Computed values

Hf4AsGeN2 in P-6m2 / GGA-PBEsol / minimum optical phonon frequency ω_min at the Γ point (imaginary modes negative) 74.12 cm⁻¹ / ρph(300 K) in the ab plane 15.14 uOhm cm / c-axis electron-phonon resistivity at 300 K 31.59 uOhm cm / electron-phonon interaction constant lambda 0.361 / electron mean free path λ (300 K) 9.699 nm
Pb4Ge3Si3 in Imm2, on the lattice of Sn4Ge3Si3 / HISS / calculated electronic band gap 0.00 eV